hybrid DFT (HSE06) predicts that Ca5MgSnO8 in Immm has a volume of 13.8 Å³ per atom.
DFT (r2SCAN) predicts that KZr30Ge6Si2N10Te4 in Amm2 has a volume of 19.0 Å³ per atom.
DFT (r2SCAN) gives HoWO4Br in P-1 a volume of 17.7 Å³ per atom.
DFT (r2SCAN) gives KBa2Bi5O12 in P1 a volume of 16.4 Å³ per atom.
r²SCAN+rVV10 predicts that Ca4YSbTe4 in I4/m has a volume of 31.5 Å³ per atom.
optB86b-vdW gives CsMg4SbTe3 in P-3m1 a volume of 35.0 Å³ per atom.
DFT (r2SCAN) predicts that Cu3AuAl in P213 has a volume of 13.7 Å³ per atom.
DFT (r2SCAN) predicts that Li2PrBO4 in I-42m has a volume of 9.7 Å³ per atom.
DFT-PBEsol predicts that Ca16Hf15TeO48 in P-1 has a volume of 12.6 Å³ per atom.
vdW-DF3-opt2 gives LuSbBr3 in P-3 a volume of 33.5 Å³ per atom.
r²SCAN+rVV10 gives Ga5As3S3 in Pmm2 a volume of 22.5 Å³ per atom.
r²SCAN+rVV10 predicts that Lu2YScC3 in P2221 has a volume of 15.6 Å³ per atom.
r²SCAN+rVV10 predicts that Ba2PtH4 in Pmmn has a volume of 18.5 Å³ per atom.
DFT (r2SCAN) predicts that Pt4CuAl in P21/m has a volume of 14.3 Å³ per atom.
DFT (r2SCAN) predicts that NiZn6Al6Ge4P12 in I-43m has a volume of 20.0 Å³ per atom.
DFT (r2SCAN) gives Hf3Zr3O10Se2 in Pc a volume of 12.5 Å³ per atom.
r²SCAN+rVV10 gives CsAlOTe in Cmcm a volume of 30.3 Å³ per atom.
DFT (r2SCAN) gives CsNb4O10 in Cm a volume of 18.0 Å³ per atom.
r²SCAN+rVV10 gives KNd12Co12Si12 in Cmmm a volume of 21.3 Å³ per atom.
hybrid DFT (HSE06) predicts that MgCdS2 in P41212 has a volume of 25.2 Å³ per atom.
DFT (r2SCAN) gives Hf2Zr5B4N4 in P63/mmc a volume of 12.0 Å³ per atom.
r²SCAN+rVV10 predicts that CsRb2K(TeO3)2 in P-3 has a volume of 21.9 Å³ per atom.
DFT-PBEsol predicts that Zr10InGa3C6Sb in P3m1 has a volume of 16.6 Å³ per atom.
DFT (r2SCAN) predicts that Mg8HfSi7F48 in R-3 has a volume of 11.6 Å³ per atom.